First-principles data

With r2SCAN+SOC + Boltzmann transport with a constant relaxation time, we obtain for the K-Hg compound K3Hg11 [Immm] (r2SCAN-optimized geometry with lattice parameters a < b < c) (remark: the same calculation in r2SCAN missed its lab check on Hall coefficients for a constant mean free path; the mean Hall coefficient's sign depends on the scattering that is assumed) an ordinary weak-field Hall coefficient at 295 K (negative if electron-like) (field along a) of -5.66 ×10⁻¹⁰ m³/C, an ordinary weak-field Hall coefficient at 295 K (negative if electron-like) (field along b) of 2.53 ×10⁻¹⁰ m³/C, an ordinary weak-field Hall coefficient at 295 K (negative if electron-like) (field along c) of -2.08 ×10⁻¹⁰ m³/C and an ordinary weak-field Hall coefficient at 295 K (negative if electron-like) (averaged over directions) of -1.74 ×10⁻¹⁰ m³/C. With PBEsol + Boltzmann transport with a constant relaxation time, we obtain for molybdenum platinum silicide (MoPt2Si3) [Pmc21] (r2SCAN-relaxed structure, a < c < b) (remark: the same calculation in r2SCAN missed its lab check on Hall coefficients for a constant mean free path; so anisotropic that a polycrystal's value can lie far from the mean) an ordinary weak-field Hall coefficient at 295 K (negative if electron-like) (field along a) of -5.96 ×10⁻¹⁰ m³/C, an ordinary weak-field Hall coefficient at 295 K (negative if electron-like) (field along b) of 1.42 ×10⁻¹⁰ m³/C, an ordinary weak-field Hall coefficient at 295 K (negative if electron-like) (field along c) of 1.10 ×10⁻¹⁰ m³/C and an ordinary weak-field Hall coefficient at 295 K (negative if electron-like) (averaged over directions) of -1.15 ×10⁻¹⁰ m³/C. With r2SCAN+SOC + Boltzmann transport with a constant relaxation time, we obtain for B2 AlIr [Pm-3m] (relaxed using the r2SCAN functional) (remark: the same calculation in r2SCAN missed its lab check on Hall coefficients for a constant mean free path; the mean Hall coefficient's sign depends on the scattering that is assumed) an ordinary weak-field Hall coefficient at 295 K (negative if electron-like) of 3.23 ×10⁻¹⁰ m³/C. With r2SCAN + Boltzmann transport with a constant relaxation time, we obtain for the Ta-Pd compound TaPd2 [Immm] (r2SCAN-optimized geometry with lattice parameters a < b < c) (remark: this method missed its lab check on Hall coefficients for a constant mean free path; the mean Hall coefficient's sign depends on the scattering that is assumed; so anisotropic that a polycrystal's value can lie far from the mean) an ordinary weak-field Hall coefficient at 295 K (negative if electron-like) (field along a) of 0.642 ×10⁻¹⁰ m³/C, an ordinary weak-field Hall coefficient at 295 K (negative if electron-like) (field along b) of -1.08 ×10⁻¹⁰ m³/C, an ordinary weak-field Hall coefficient at 295 K (negative if electron-like) (field along c) of 0.655 ×10⁻¹⁰ m³/C and an ordinary weak-field Hall coefficient at 295 K (negative if electron-like) (averaged over directions) of 0.072 ×10⁻¹⁰ m³/C. Calculations on copper tin sulfide (Cu5Sn2S7) [C2] (r2SCAN-optimized geometry with lattice parameters b < c < a) with HSE06 + Boltzmann transport with a constant mean free path (remark: the same calculation in r2SCAN missed its lab check) yield an ordinary weak-field Hall coefficient at 295 K (negative if electron-like) (averaged over directions) of 12.6 ×10⁻¹⁰ m³/C. With HSE06 + Boltzmann transport with a constant mean free path, we obtain for tetragonal lanthanum carbide (relaxed using the r2SCAN functional) (remark: the same calculation in r2SCAN missed its lab check) an ordinary weak-field Hall coefficient at 295 K (negative if electron-like) (field along a) of -2.76 ×10⁻¹⁰ m³/C, an ordinary weak-field Hall coefficient at 295 K (negative if electron-like) (field along c) of -2.83 ×10⁻¹⁰ m³/C and an ordinary weak-field Hall coefficient at 295 K (negative if electron-like) (averaged over directions) of -2.79 ×10⁻¹⁰ m³/C. With LAK + Boltzmann transport with a constant mean free path, we obtain for the Lu-Zn compound LuZn3 [Pnma] (crystal structure from r2SCAN, cell edges b, a, c in order of increasing length) (remark: the same calculation in r2SCAN missed its lab check; a component's sign depends on the scattering that is assumed) an ordinary weak-field Hall coefficient at 295 K (negative if electron-like) (field along a) of 2.79 ×10⁻¹⁰ m³/C, an ordinary weak-field Hall coefficient at 295 K (negative if electron-like) (field along b) of -0.273 ×10⁻¹⁰ m³/C, an ordinary weak-field Hall coefficient at 295 K (negative if electron-like) (field along c) of 6.19 ×10⁻¹⁰ m³/C and an ordinary weak-field Hall coefficient at 295 K (negative if electron-like) (averaged over directions) of 2.90 ×10⁻¹⁰ m³/C. Calculations on the Zr-Pd compound Zr3Pd4 [R-3] (relaxed using the r2SCAN functional) with PBEsol + Boltzmann transport with a constant relaxation time (remark: the same calculation in r2SCAN missed its lab check on Hall coefficients for a constant mean free path; a component's sign depends on the scattering that is assumed) yield an ordinary weak-field Hall coefficient at 295 K (negative if electron-like) (field along a) of 3.47 ×10⁻¹⁰ m³/C, an ordinary weak-field Hall coefficient at 295 K (negative if electron-like) (field along c) of -2.77 ×10⁻¹⁰ m³/C and an ordinary weak-field Hall coefficient at 295 K (negative if electron-like) (averaged over directions) of 1.39 ×10⁻¹⁰ m³/C.